Computed values

DFT-r2SCAN predicts that silver hexafluoroarsenate (#163) has an elastic constant (C11) of 24.7 GPa, an elastic constant (C12) of 11.7 GPa, an elastic constant (C13) of 11.5 GPa, an elastic constant (C33) of 27.4 GPa, an elastic constant (C44) of 9.2 GPa and an elastic constant (C15) of -6.3 GPa. r2SCAN+U gives (VO)3(AsO4)2·2H2O (#2) an elastic constant (C45) of 8.6 GPa, an elastic constant (C46) of -1.8 GPa and an elastic constant (C56) of 6.6 GPa. DFT-r2SCAN gives beta-rhodium(III) oxide an elastic constant (C11) of 405 GPa, an elastic constant (C12) of 218 GPa, an elastic constant (C13) of 172 GPa, an elastic constant (C22) of 403 GPa, an elastic constant (C23) of 144 GPa and an elastic constant (C33) of 445 GPa. DFT-r2SCAN gives Ti4W2Al3C3 (#15) an elastic constant (C11) of 345 GPa, an elastic constant (C12) of 89.7 GPa, an elastic constant (C13) of 102 GPa, an elastic constant (C22) of 339 GPa, an elastic constant (C23) of 103 GPa and an elastic constant (C33) of 343 GPa.